Simulation summary

When an O atom (bonded to 3 Ga; 3.12 Å from the defect) at an O vacancy with one H 2.8 Å away (charge -1; as H on metal; the missing O was bonded to 3 Ga; the metals nearest to the vacant site are Ga at 1.5 Å, Ga at 1.6 Å, Ga at 2.3 Å, Ga at 2.9 Å and Ga at 3.1 Å) in a-Ga-Zn-O (cation ratio Ga:Zn = 5:1) is calculated with r²SCAN (remark: not checked against measurements; a learned potential made the glass; metals trap two of the electrons; without the cell's charged background, about 0.2 eV higher per unit of positive charge; with the core hole its sign may differ), the initial-state chemical shift of the O 1s binding energy from its mean in the defect-free film is -0.84 eV and the O 1s BE shift (initial state only, same atom, defective minus pristine) is -0.13 eV.
When C on Si's site next to Ge on Si's site in beta-Si3N4 in P63/m (charge -1, spin 1/2, about C1 symmetry, nucleus: N with 2 Si at 1.63 Å, 2.45 Å from the atom with the most spin) is calculated with DD-PBE0 on HSE06 geometries, the ¹⁴N isotropic hyperfine coupling constant is 17.7 MHz, the ¹⁴N anisotropic hyperfine constant b (A∥ = a + 2b) is 1.42 MHz, the e²Qq/h (¹⁴N) is 0.89 MHz and the ∫(ρ↑ − ρ↓) dV over the atom's Voronoi cell is 0.034 electrons.
We ran PBEsol on HSE06 geometries on B on Ge's site next to interstitial F in zinc-blende SiGe in F-43m (an ordered alloy, charge -1, spin 1/2, about Cs symmetry, nucleus: F with 1 Si at 1.65 Å, part of the defect, 2.24 Å from the atom with the most spin) (remark: this charge is never the stable one; probably depends on the cell's size) and found that its ∫(ρ↑ − ρ↓) dV over the atom's Voronoi cell is 0.028 electrons.
We ran rev-vdW-DF2//r²SCAN+rVV10 on the removal of one surface atom as RhCl2(g) on initially unpassivated rhodium (111) surface with chlorine adsorbed to an areal density of 16.1 atoms/nm² (0.75 nm² supercell) (remark: not checked against measurements; a rebuilt layer, which a real surface needn't reach; an upper bound; r2SCAN+rVV10's magnetism here may be an artefact) and found that its ΔE_rem (minimum over sites found, any ligands supplied by the surface) is 3.11 eV.
We ran r²SCAN on interfacial Hf in the Cu(111)/N-TaN(0001) coincidence interface (N-terminated TaN, WC structure type) (substituting at the most open Cu lattice site, areal density one solute per 0.66 nm², 4:3 cell matching, rotation angle 30°, TaN in-plane strains of -0.6% and -0.6%) (remark: not checked against measurements; an idealized interface, with no sites tried inside the TaN; may depend strongly on the coverage; the two sides sheared, so it depends on the coverage) and found that its solute binding energy relative to a substitutional site in bulk Cu, negative if bound is 0.07 eV.
We ran r²SCAN on an O atom (bonded to 4 In at 2.08 to 2.18 Å) in In-Ga-Zn oxide (amorphous, 3:2:1 metal atomic ratio) (no defects, quench #8) (remark: such values missed their lab check; a learned potential made the glass) and found that its ¹⁷O QCC (C_Q) is -1.95 MHz and its asymmetry parameter η of the electric field gradient tensor is 0.76.
When a surface O atom (bonded to 2 Hf, and to Si of the adsorbate; 0.1 Å above the adsorbate-free surface's top heavy atom) beside reacted SiH3Cl (split into SiH3 (on O) and Cl (on Hf)) on clean (-111) face of HfO2 in the monoclinic phase (adsorbed at a surface density of 0.76 × 10¹⁴ per cm²) is calculated with HSE06 ΔSCF on r²SCAN+rVV10 geometries (remark: its lab check passed, but had no case like this; other products may be lower), the BE(O 1s) relative to E_vac of the surface prior to adsorption (single-line experimental calibration) is 536.49 eV and the ΔBE(O 1s) vs. the substrate peak is 1.00 eV.
When the second intermediate in the aqueous cleavage of the Si-H bond of SiH(OH)2-H by F⁻ (3 further explicit waters, etchant at 1 mol/L, associative path; at this point: with the bond broken and a new group on the center) is calculated with ωB97M-V/SMD//B3LYP-D4, the partial charge on the central Si from IAO population analysis is 1.70 e, the IAO partial charge of the leaving hydrogen atom is -0.50 e and the Wiberg bond order (WBO) of the new silicon–fluorine bond is 0.58.
When F on O's site next to Zr on Al's site in α-Al2O3 in R-3c (charge -1, spin 1/2, about C1 symmetry, nucleus: Al with 1 F at 1.73 Å and 5 O at 1.88 to 1.98 Å, 3.1 Å from the atom with the most spin) is calculated with HSE, the e²qQ/h of ²⁷Al is -7.40 MHz, the ηQ is 0.29, the ∫(ρ↑ − ρ↓) dV over the atom's Voronoi cell is 0.039 electrons, the net s-electron spin within the atom's projector augmented-wave sphere is 0.002 electrons, the Np↑ − Np↓ in the atom's PAW sphere is 0.005 electrons and the d contribution to the site's PAW-sphere spin magnetisation is 0.005 electrons.
When the gas-phase ion-pair formation e⁻ + Ru(MeCp)(NH2) → Ru(NH2)⁺ + MeCp⁻ + e⁻ is calculated with CCSD(T)//ωB97X-D3(BJ) (remark: not checked against measurements; some of this molecule's thresholds have a large triples correction), the thermodynamic threshold energy at 0 K is 10.53 eV.
We ran ωB97X-D3(BJ) on the protonolysis reaction WO2Cl2(g) + H2O2(g) → WO2(OOH)Cl(g) + HCl(g) and found that its length of the reacting W–Cl bond in the first reactant is 2.25 Å, its W-Cl Mayer BO (reacting bond, reactant 1) is 1.09, its q(W) (Hirshfeld, reactant 1) is 0.78 e, its length of the reacting H–O bond in the second reactant is 0.97 Å and its Mayer bond order of the second reactant's reacting hydrogen–oxygen bond is 0.98.
When Mg and W co-doped wurtzite GaN (6.25% and 2.08% of cation sites, respectively) (stress-free, one Ga44Mg3WN48 SQS, most favourable unconstrained ferroelectric reversal path identified in a cell of 48 f.u.) is calculated with DFT-LDA (remark: not checked against measurements), the ΔEsw (switching barrier) is 107.4 meV per formula unit.
We ran DFT-LDA on In-substituted Pbca HfO2 (antipolar orthorhombic), In/(all cations) = 6.25%, compensating O vacancy site fraction = 1.56% (polar-phase (111) in-plane lattice, ε∥ = +2%, this phase in its lowest-energy epitaxial orientation, single quasirandom Hf30In2O63 supercell) (remark: not checked against measurements) and found that its energy referenced to the polar Pca21 film is -10.8 meV per formula unit.
When the gas-phase protolysis WH2Cp2 + H2O2 → WH(OOH)Cp2 + H2 is calculated with transition-state theory with Eckart tunneling on r²SCAN-D4//ωB97X-D3(BJ) (remark: the same calculation in ωB97M-V missed its lab check on rates), the log10(k∞/cm³ molecule⁻¹ s⁻¹) at 100 °C is -37.9, the log10(k∞/cm³ molecule⁻¹ s⁻¹) at 200 °C is -32.8, the log10(k∞/cm³ molecule⁻¹ s⁻¹) at 300 °C is -29.4 and the log10(k∞/cm³ molecule⁻¹ s⁻¹) at 400 °C is -27.0.
When aqueous-phase Mo–O bond scission in the MoO3 cluster model MoO2(OH)-OMoO2OH by CH3COOH (3 additional explicit water molecules, 1 M etchant, pathway in which the metal first binds the incoming group) is calculated with LC-ωPBE-D3(BJ)/SMD//B3LYP-D4 (remark: this method missed its lab check; includes the metal's uptake of water; the metal may hold too few waters; forms with a further bridge, which can be much lower, were left out), the ΔGRC relative to isolated reactants (T = 25 °C) is -4.3 kJ/mol, the ΔG(separated reactants → transition state 2) for forming the Mo–O bond at 25 °C is 18.8 kJ/mol and the Gibbs free energy of the second intermediate (bond intact, new non-water ligand on the metal) relative to the separated reactants at 25 °C is -1.5 kJ/mol.
When technetium at the titanium position in rutile titania in P42/mnm, No. 136 (charge 0, spin 3/2, about D2h symmetry, nucleus: Ti with 6 O at 1.93 to 2.00 Å, 2.98 Å from the atom with the most spin, mean of 2 alike) is calculated with HSE (remark: not checked against measurements), the ⁴⁷Ti quadrupolar coupling constant is -18.5 MHz and the ηQ is 0.86.
We ran optB88-vdW//rev-vdW-DF2 on SiCl4 adsorbed on Si-terminated Mo3Si(110) precovered with 17.7 Mo per nm² (1.35 nm² cell) (remark: the same calculation in rev-vdW-DF2 missed its lab check on clean surfaces; an adsorbed state may be short-lived; it may split as it lands) and found that its E_ads (negative if bound) is -0.85 eV.
We ran DD-r²SCAN on interstitial F next to interstitial F in CaF2 in Fm-3m (in its lowest form at each charge) (remark: the spin is unsure; the supercell may bias an open shell's anisotropy; not checked against measurements) and found that its min eig(Pij), elastic dipole tensor, q = +1, EF − E_VBM = 0 (positive for expansion) is 8.9 eV, its intermediate principal component of the defect elastic dipole in charge state +1, Fermi energy at the valence-band maximum, positive for a defect that expands the host is 10.9 eV and its P1 in the +1 charge state for EF = Ev (elastic dipole principal values ordered P1 ≥ P2 ≥ P3, positive for dilatation of the crystal) is 11.7 eV.
When perovskite SrZrO3 with 1 Ge for Zr in 8 formula units (stress-free, space group P-1, pseudocubic axes a ≤ b ≤ c) is calculated with PBEsol on r²SCAN+rVV10 geometries (remark: this method missed its lab check), the electronic dielectric constant along a is 4.64, the high-frequency relative permittivity ε∞ in the b direction is 4.65 and the optical dielectric constant along the c axis is 4.66.
When a (650)-oriented surface of cubic Ir (iridium) in Fm-3m, No. 225 (miscut from (110), without reconstruction) is calculated with RPBE on rescaled PBEsol geometries (remark: not checked against measurements), the vacuum work function is 4.77 eV. When Ir (fcc, Fm-3m) is measured, the work function is 5.27 eV (298 K).
We ran HSE06 ΔSCF on an Al atom (bonded to 3 O at 1.78 to 1.89 Å and 1 Hf at 3.10 Å; 1.4 Å from the defect's centre; at the interface) at an O vacancy (charge 0; 0.1 Å into the amorphous Al2O3 from the interface) in a stack of amorphous HfO2 on amorphous Al2O3 (remark: atoms' shifts narrowly missed their lab check; one small model of the interface; a lower structure may be missing; the frozen core made Al's shifts 12% off in test molecules) and found that its EB(Al 2p, with defect) − EB(Al 2p, same atom without defect) is -0.95 eV.
We ran r²SCAN+rVV10//rev-vdW-DF2 on the reaction HI* → H* + I* on Mo(321) precovered with 6.3 I per nm² (1.11 nm² cell) (remark: the same calculation in rev-vdW-DF2 missed its lab check on clean surfaces' barriers; an adsorbed state may be short-lived) and found that its ETS − EIS, with the adsorbed reactant as initial state is 0.09 eV.
When Si on Ga's site with added H near the interface of Si3N4 on the polar faces of Al0.25Ga0.75N (3.2 Å into the Al0.25Ga0.75N from interface 1, the metal face, (0001), of Al0.25Ga0.75N against Si3N4) is calculated with HSE (remark: one site in one model), the total spin magnetization in charge state 0 is 0.00 μB.
When cleavage fracture on a (001) plane decorated with S_Si substitutional defects in tetragonal MoSi2 (moly disilicide) in I4/mmm, No. 139 (C11b structure with 2.44 S atoms per nm² (equivalently 1 per 4 2D primitive cells), neutral cell, separation between planes 1.33 Å apart, both cleavage faces terminated by Si) is calculated with PBEsol on rescaled r²SCAN geometries (remark: not checked against measurements), the change in work of separation per S solute atom vs. the undoped crystal, without surface relaxation is -2.25 eV, the peak cohesive stress in unrelaxed cleavage, approximated by the stress at r2SCAN's peak-stress opening is 31.2 GPa and the estimated change in peak cohesive stress (σ_max − σ_max,pure)/σ_max,pure at the r2SCAN peak-traction opening is -12.9 %.